Computed values

Within DFT (PBE), AlCu [P4/mmm] (remark: doubtful: it includes the strain energy of another functional's geometry) is found to have a ΔH$_{mix}$ from the Fm-3m end members Al and Cu of -156.6 meV atom⁻¹.